## monoclinic As2Se3, at 600 kelvin
r2SCAN+rVV10 results
κ_L along a: 0.85 W/m·K
κ_L along b: 0.36 W/m·K
κ_L,c: 1.6 W/m·K

## ordered Sn0.75Ge0.25S (space group Pm, #6), at 600 kelvin
r2SCAN+rVV10 results
κ_L along b: 2.0 W/m·K

## CdGaSbSe (space group R3m, #160), at 600 kelvin
r2SCAN+rVV10 results
κ_L along a: 3.9 W/m·K
κ_L along b: 3.9 W/m·K
κ_L,c: 3.4 W/m·K

## ordered Sr0.25Ca0.75Se (space group Cmmm, #65), at 300 kelvin
r2SCAN+rVV10 results
κ_lat: 9.9 W/m·K
lattice thermal conductivity κ_pure of isotopically pure material: 10 W/m·K
lattice thermal conductivity κ_L for 100 nm grains: 5.7 W/m·K
lattice component of thermal diffusivity: 6.8 mm²/s
ρc_v: 1.47 MJ/(m³ K)
heat-capacity-weighted mean anharmonic linewidth relative to frequency (%): 0.86

## Tm2SiO5 (space group P21/c), at 600 K
r2SCAN meta-GGA results
κ_L along a: 1.6 W/m·K
κ_L along b: 2.5 W/m·K
κ_L,c: 2.4 W/m·K

## chernovite-(Y) (AsO4Y), at 600 kelvin
r2SCAN meta-GGA results
κ_L along a: 5.4 W/m·K
κ_L along b: 5.4 W/m·K
κ_L,c: 8.6 W/m·K

## Au2GaNiO6 (space group C2/c, #15), at 600 kelvin
r2SCAN+U results
κ_lat: 5.7 W/m·K
lattice thermal conductivity κ_pure of isotopically pure material: 5.7 W/m·K
lattice thermal conductivity κ_L for 100 nm grains: 4.1 W/m·K
lattice component of thermal diffusivity: 1.7 mm²/s
ρc_v: 3.39 MJ/(m³ K)
heat-capacity-weighted mean anharmonic linewidth relative to frequency (%): 3.4

## Cs2Ge3O9Ti (space group P6_3/m, #176), at 300 kelvin
r2SCAN meta-GGA results
κ_lat: 2.0 W/m·K
lattice thermal conductivity κ_pure of isotopically pure material: 2.0 W/m·K
lattice thermal conductivity κ_L for 100 nm grains: 1.6 W/m·K
lattice component of thermal diffusivity: 1.0 mm²/s
ρc_v: 2.01 MJ/(m³ K)
heat-capacity-weighted mean anharmonic linewidth relative to frequency (%): 2.9

## CuLa4O7 (space group C2/m, #12), at 300 kelvin
r2SCAN meta-GGA results
κ_lat: 3.9 W/m·K
lattice thermal conductivity κ_pure of isotopically pure material: 3.9 W/m·K
lattice thermal conductivity κ_L for 100 nm grains: 2.9 W/m·K
lattice component of thermal diffusivity: 1.7 mm²/s
ρc_v: 2.33 MJ/(m³ K)
heat-capacity-weighted mean anharmonic linewidth relative to frequency (%): 3.2

## Cl5La2 (space group P2_1/m, #11), at 600 kelvin
r2SCAN+rVV10 results
κ_lat: 1.3 W/m·K
lattice thermal conductivity κ_pure of isotopically pure material: 1.3 W/m·K
lattice thermal conductivity κ_L for 100 nm grains: 1.1 W/m·K
lattice component of thermal diffusivity: 0.88 mm²/s
ρc_v: 1.48 MJ/(m³ K)
heat-capacity-weighted mean anharmonic linewidth relative to frequency (%): 4.2

## Sr6MnIn(BO3)6 (space group P-1), at 300 K
r2SCAN+U results
κ_lat: 2.4 W/m·K
lattice thermal conductivity κ_pure of isotopically pure material: 2.4 W/m·K
lattice thermal conductivity κ_L for 100 nm grains: 1.9 W/m·K
lattice component of thermal diffusivity: 1.0 mm²/s
ρc_v: 2.34 MJ/(m³ K)
heat-capacity-weighted mean anharmonic linewidth relative to frequency (%): 2.4

## Ba3MgGe2 (space group Ibam), at 600 K
r2SCAN meta-GGA results
κ_L along a: 0.63 W/m·K
κ_L along b: 0.60 W/m·K
κ_L,c: 0.61 W/m·K

## Na2BaAl4Si4O16 (space group Iba2), at 600 K
r2SCAN meta-GGA results
κ_lat: 2.0 W/m·K
lattice thermal conductivity κ_pure of isotopically pure material: 2.0 W/m·K
lattice thermal conductivity κ_L for 100 nm grains: 1.9 W/m·K
lattice component of thermal diffusivity: 0.73 mm²/s
ρc_v: 2.72 MJ/(m³ K)
heat-capacity-weighted mean anharmonic linewidth relative to frequency (%): 4.5

## Ca3Cr2O12Ti3 (space group Ia-3d, #230), at 300 kelvin
r2SCAN+U results
κ_lat: 5.1 W/m·K
lattice thermal conductivity κ_pure of isotopically pure material: 5.4 W/m·K
lattice thermal conductivity κ_L for 100 nm grains: 3.6 W/m·K
lattice component of thermal diffusivity: 2.0 mm²/s
ρc_v: 2.57 MJ/(m³ K)
heat-capacity-weighted mean anharmonic linewidth relative to frequency (%): 1.6

## O12PtY6 (space group R-3, #148), at 600 kelvin
r2SCAN meta-GGA results
κ_lat: 2.3 W/m·K
lattice thermal conductivity κ_pure of isotopically pure material: 2.3 W/m·K
lattice thermal conductivity κ_L for 100 nm grains: 2.0 W/m·K
lattice component of thermal diffusivity: 0.80 mm²/s
ρc_v: 2.89 MJ/(m³ K)
heat-capacity-weighted mean anharmonic linewidth relative to frequency (%): 5.4

## Lu2O2(O2) (space group C2/m), at 300 K
r2SCAN meta-GGA results
κ_L along a: 22 W/m·K
κ_L along b: 22 W/m·K
κ_L,c: 18 W/m·K

## SbScTe3 (space group Pnma, #62), at 300 kelvin
r2SCAN+rVV10 results
κ_L along a: 0.77 W/m·K
κ_L along b: 2.1 W/m·K
κ_L,c: 0.44 W/m·K

## La2HfO5 (space group Pnma), at 600 K
r2SCAN meta-GGA results
κ_lat: 2.9 W/m·K
lattice thermal conductivity κ_pure of isotopically pure material: 2.9 W/m·K
lattice thermal conductivity κ_L for 100 nm grains: 2.2 W/m·K
lattice component of thermal diffusivity: 1.2 mm²/s
ρc_v: 2.39 MJ/(m³ K)
heat-capacity-weighted mean anharmonic linewidth relative to frequency (%): 5.2

## As2HLiSr3 (space group Pnma, #62), at 600 kelvin
r2SCAN meta-GGA results
κ_L along a: 1.2 W/m·K
κ_L along b: 1.4 W/m·K
κ_L,c: 0.88 W/m·K

## RbTbTe3Zn (space group Cmcm, #63), at 300 kelvin
r2SCAN+rVV10 results
κ_L along a: 1.9 W/m·K
κ_L along b: 0.42 W/m·K
κ_L,c: 1.0 W/m·K

## Ca6Se8Zr (space group Fm-3m, #225), at 300 kelvin
r2SCAN+rVV10 results
κ_lat: 4.7 W/m·K
lattice thermal conductivity κ_pure of isotopically pure material: 4.9 W/m·K
lattice thermal conductivity κ_L for 100 nm grains: 3.3 W/m·K
lattice component of thermal diffusivity: 3.2 mm²/s
ρc_v: 1.47 MJ/(m³ K)
heat-capacity-weighted mean anharmonic linewidth relative to frequency (%): 1.1

## AuS (space group C2/m, #12), at 600 kelvin
r2SCAN+rVV10 results
κ_L along a: 0.83 W/m·K
κ_L along b: 9.9 W/m·K
κ_L,c: 0.96 W/m·K

## monoclinic STa6, at 300 kelvin
r2SCAN meta-GGA results
remark: metallic, and in good metals electrons carry most of the heat; the lattice part leaves out scattering by electrons, so may be too high
κ_L along a: 6.9 W/m·K
κ_L along b: 7.8 W/m·K
κ_L,c: 5.8 W/m·K

## distorted infinite-layer CaFeO2, at 600 kelvin
r2SCAN+U results
κ_L along a: 5.0 W/m·K
κ_L along b: 5.0 W/m·K
κ_L,c: 3.1 W/m·K